formula & space group & functional & remark & heat of formation [eV atom⁻¹] & experimental value \\
\hline
ilmenite-type MnGeO3 & R-3 & BLYP & doubtful: it includes the strain energy of another functional's geometry & -1.49 & - \\
Sb₂Te₂SeS & P1̄, No. 2 & HSE06 & doubtful: this method may have relaxed the cell to another structure than the given one & -0.14 & - \\
MoCu2 & P4/mmm & r2SCAN+SOC & - & 0.84 & - \\
Hf₂Zr₃NbN₆ & P6̄2m, No. 189 & SCAN & - & -1.84 & - \\
In₂TaNbO₈ & P2, No. 3 & PBEsol & - & -2.36 & - \\
Hg2SSe & Pmc21 & PBEsol & - & -0.20 & - \\
RuCu₅ & Cmmm, No. 65 & PBEsol & - & 0.20 & - \\
Ga4AlP5 & I-4m2 & r2SCAN+rVV10 & doubtful: it includes the strain energy of another functional's geometry & -0.55 & - \\
ScZr₄TaSi₄ & P4/m, No. 83 & r2SCAN+SOC & doubtful: it includes the strain energy of another functional's geometry & -0.88 & - \\
TaVN₂ & P321, No. 150 & r2SCAN+SOC & - & -1.25 & - \\
SrOsRuO₆ & P312, No. 149 & HSE06 & - & -1.37 & - \\
MgScGa₆ & P4/mmm, No. 123 & MACE-MPA-0 (machine-learned potential) & - & -0.27 & - \\
Na₂HgSnCl₆ & R3, No. 146 & vdW-DF2 & - & -1.42 & - \\
SrCuIn₂Sn & I4mm, No. 107 & LDA & - & -0.40 & - \\
WRe2S2Se4 & Cm & LDA & doubtful: it includes the strain energy of another functional's geometry & -0.46 & - \\
HfZrMoAu & P4mm & WC & doubtful: it includes the strain energy of another functional's geometry & -0.38 & - \\
Ta5Hg & P4/mmm & r2SCAN & - & 0.19 & - \\
RbCuSe & I4/mmm & r2SCAN+D3(BJ)-ATM & - & -0.71 & - \\
NaCd₂InSeS₃ & Cm, No. 8 & r2SCAN & - & -0.93 & - \\
Na₂YGaS₄ & I4̄, No. 82 & PET-OMAD-S (machine-learned potential) & doubtful: it relaxed to a cell whose proportions differ from the given one's by over 8% & -1.26 & - \\
In₃BN₄ & P4̄3m, No. 215 & SevenNet-0 (machine-learned potential) & - & 0.02 & - \\
TiZnGa₂ & P4/mmm, No. 123 & HSE06 & - & -0.41 & - \\
KSePS & Cc, No. 9 & HSE06 & - & -0.69 & - \\
BaAu₃Si & R3m, No. 160 & HSE06 & - & -0.54 & - \\
Ga7P3Bi2Sb2 & R3m & PET-OMAD-S (machine-learned potential) & - & -0.10 & - \\
xenon difluoride (XeF₂) & I4/mmm, No. 139 & LDA & - & -0.85 & formation enthalpy -164 kJ/mol (solid, 298 K) \\
MgHg₄SSe₄ & R3m, No. 160 & PET-OMAD-S (machine-learned potential) & - & -0.39 & - \\
Sn3Pb2Si3 & P3m1 & SCAN+rVV10 & - & 0.29 & - \\
Ce₆IrO₁₂ & R3̄, No. 148 & PBEsol & - & -3.06 & - \\
SnCoGe & F-43m & SOGGA & - & -0.17 & - \\
Cu₄SnP₁₀ & R3m, No. 160 & PBEsol & - & -0.15 & - \\
InAlBP₃ & Cm, No. 8 & RPA@r2SCAN & - & -0.35 & - \\